First-principles data

[r2SCAN] NiWZr2 (space group P4/mmm): absorption cross section per unit volume of a small sphere in water from 400 to 700 nm = 14 μm²/μm³, absorption cross section per unit volume of a small sphere in water from 700 to 1350 nm = 4.5 μm²/μm³
[r2SCAN] LaAsS (space group I4/mmm): absorption cross section per unit volume of a small sphere in water from 400 to 700 nm = 28 μm²/μm³, absorption cross section per unit volume of a small sphere in water from 700 to 1350 nm = 4.1 μm²/μm³
[r2SCAN] AgSnGe2Se4 (space group Fmm2): absorption cross section per unit volume of a small sphere in water from 400 to 700 nm = 9.6 μm²/μm³, absorption cross section per unit volume of a small sphere in water from 700 to 1350 nm = 4.1 μm²/μm³
[r2SCAN] Mg3Pt12Si (space group P4/mmm): absorption cross section per unit volume of a small sphere in water from 400 to 700 nm = 12 μm²/μm³, absorption cross section per unit volume of a small sphere in water from 700 to 1350 nm = 4.4 μm²/μm³